Formula	System	Functional	Remark	VIE [eV]	Adiabatic IP [eV]	Vertical electron affinity (VEA) [eV]	Adiabatic electron affinity (EA_a) [eV]
gaseous Ti(OEt)	name: ethoxotitanium	B2GP-PLYP-D3(BJ)//ωB97X-D3(BJ)	not checked against measurements; a ground state's spin is unsure	6.14	5.89	0.63	0.72